Simulation summary

Task: estimate the HISS+SOC result for a (0 1 0)-oriented surface of orthorhombic BiIn (space group Pmmn, No. 59) (14.1 Å slab) (remark: doubtful).
Answer: density of states within about 0.2 eV of the Fermi level 0.411 states/eV per atom

Q: What does LDA give for a (1 1 0)-oriented surface of monoclinic Au₂CuTe₄ (space group C2/m, No. 12) (7.9 Å slab)?
A: The density of states within about 0.2 eV of the Fermi level is 0.390 states/eV per atom.

Q: What does BLYP give for tetragonal Al₅Pd₄Co (space group P4/mmm, No. 123)?
A: The density of states within about 0.2 eV of the Fermi level is 0.352 states/eV per atom, the spin polarisation near the Fermi level is -0.12 % and the largest spin moment on one atom is 0.463 μB.

Task: estimate the HISS result for a (1 0 0)-oriented surface of monoclinic Ni₈PtCo₂ (space group C2/m, No. 12) (12.3 Å slab) (remark: doubtful: the cells may be in different spin or electronic states, so their differences needn't come from the stated change).
Answer: density of states within about 0.2 eV of the Fermi level 0.165 states/eV per atom, spin polarisation near the Fermi level 27.33 % and largest spin moment on one atom 2.299 μB

Task: estimate the r²SCAN result for a film with its surfaces parallel to the (100) planes of AlGa₃Zr₃ (≈10-Å-thick layer, indices in the ordered crystal's lattice basis).
Answer: density of states within about 0.2 eV of the Fermi level 0.417 states/eV per atom

Q: What does r²SCAN give for a (1 0 0)-oriented surface of tetragonal CuPt₂Y (space group I4/mmm, No. 139) (8.2 Å slab)?
A: The density of states within about 0.2 eV of the Fermi level is 0.394 states/eV per atom.

Q: What does WC give for a (1 0 0)-oriented surface of tetragonal In₅PAs₄ (space group I4/mmm, No. 139) (6.0 Å slab)?
A: The density of states within about 0.2 eV of the Fermi level is 0.781 states/eV per atom.

Q: What does HSE06+D3(BJ) give for a nanosheet of monoclinic PtTaS₂Se₂ (space group Cm, No. 8) (3-layer-thick film)?
A: The density of states within about 0.2 eV of the Fermi level is 0.490 states/eV per atom.

Q: What does r²SCAN give for tetragonal In₃Sr₂Ba (space group P4/mmm, No. 123)?
A: The density of states within about 0.2 eV of the Fermi level is 0.614 states/eV per atom.

Q: What does HSE give for a film with its surfaces parallel to the (001) planes of RhSb (thickness of about 10 Å, with substitution of the outermost Sb by Bi)?
A: The density of states within about 0.2 eV of the Fermi level is 0.274 states/eV per atom.

Q: What does GAM give for a film with its surfaces parallel to the (100) planes of AlZn₂Cu₅ (approximately 7 Å in thickness, {110}-oriented in the parent tetragonal frame, tin in place of the outermost aluminum) (remark: doubtful)?
A: The density of states within about 0.2 eV of the Fermi level is 0.355 states/eV per atom.

Q: What does r²SCAN give for a film with its surfaces parallel to the (001) planes of RhV (≈13-Å-thick layer, indices in the ordered crystal's lattice basis)?
A: The density of states within about 0.2 eV of the Fermi level is 0.925 states/eV per atom.